Simulation summary

| Formula | Symmetry | Method | Remark | net magnetic moment μ [μB per atom] |
|---|---|---|---|---|
| orthorhombic SmScO$_3$ | Pnma | PBE0 | 4f moments left out | 0.00 |
| monoclinic HfZr$_5$N$_5$ | C2/m | r2SCAN | - | 0.00 |
| tetragonal Hg$_4$BeS$_5$ | I$\bar{4}$ | r²SCAN+rVV10 | - | 0.00 |
| trigonal SnSb$_2$Te$_3$ | P3m1 | r2SCAN | - | 0.00 |
| orthorhombic Mg$_2$CdS$_3$ | Cmc2$_1$ | r2SCAN | - | 0.00 |
| orthorhombic Mg$_2$CdZnO$_4$ | Pmn2$_1$ | r2SCAN | - | 0.00 |
| SrSn2O5 | Pbam | r2SCAN | - | 0.00 |
| mullite-type Al$_5$O$_6$(BO$_3$) | - | B3LYP | - | 0.00 |